First-principles data

ZnMg5O6 (space group C2/m) by mBJ → computed largest energy gap near the Fermi level 5.612 eV, computed HOMO-LUMO gap 5.612 eV
NbS2I2, Te-for-I substitution (Te_{I}) in a sheet, 8.33% Te by HSE06@PBE → VBM depth below vacuum 5.8 eV
ZrSeTe (space group P3m1), neutral H at an interstitial site (H_{i}), 27-atom cell, from the pure elements by SCAN (remark: doubtful: it includes the strain energy of another functional's geometry) → formation enthalpy 0.7 eV
Sr2MgB2S6 (space group C2/m), (100) surface, 9.7 Å film by HSE06@PBE → computed E_gap 2.7 eV